Within r2SCAN meta-GGA, Eu₄AmO(BO₃)₃ (space group Cm, monoclinic) is found to have a calculated energy gap of 0.00 eV. Ti₅Sb₃Se (space group P6₃/mcm, hexagonal) was studied in r2SCAN meta-GGA, where its calculated energy gap equals 0.00 eV. Within HSE06 hybrid DFT, sodium scandium chromium fluoride (Na₂ScCrF₈) (space group Cmmm, orthorhombic) is found to have a calculated energy gap of 5.39 eV. rubidium manganese hydride (Rb₃MnH₈) (space group P6₃mc, hexagonal) was studied in HSE06 hybrid DFT, where its calculated energy gap equals 3.49 eV. Within r2SCAN+rVV10, thallium manganese hafnium telluride (Tl₃Mn₂HfTe₆) (space group C2/m, monoclinic) is found to have a calculated energy gap of 0.00 eV. Within r2SCAN meta-GGA, silver copper fluoride (AgCuF₃) (space group I4/mmm, tetragonal) is found to have a calculated energy gap of 0.33 eV. Within HSE06 hybrid DFT, sodium actinium osmium oxide (NaAc₂OsO₆) (space group P2₁/c, monoclinic) is found to have a calculated energy gap of 2.56 eV. Ca2CoO4 (space group P21/c) was studied in HSE06 hybrid DFT, where its calculated energy gap equals 3.03 eV.